Computed values

4H-SiC (space group P6₃mc), sulfur on the carbon site, 4H polytype, hexagonal (h) C site, neutral, 1e20 defects/cm³ | PBEsol (partly with r²SCAN force constants) + T-matrix and Boltzmann transport (remark: the same calculation in r2SCAN missed its lab check; from a small supercell, whose images affect the defect strongly) | mean phonon-defect scattering rate from the force-constant change alone (2 THz) 0.16 ns⁻¹ | mean phonon-defect scattering rate from the force-constant change alone (3 THz) 0.99 ns⁻¹ | mean phonon-defect scattering rate from the force-constant change alone (4 THz) 4.1 ns⁻¹ | mean phonon-defect scattering rate from the force-constant change alone (6 THz) 70 ns⁻¹ | mean phonon-defect scattering rate from the force-constant change alone (8 THz) 110 ns⁻¹ | mean phonon-defect scattering rate from the force-constant change alone (12 THz) 95 ns⁻¹